DFT results

At the DFT-PBEsol level, Al<sub>5</sub>As<sub>2</sub>Sb<sub>3</sub> (space group R3m) shows a m<sub>e</sub>* of 0.10 m0.
At the DFT-PBEsol level, Cd<sub>2</sub>Ge<sub>2</sub>P<sub>3</sub>Sb (space group C2) (remark: doubtful: the gap is so narrow that the bands may be inverted) shows a m<sub>e</sub>* of 0.04 m0.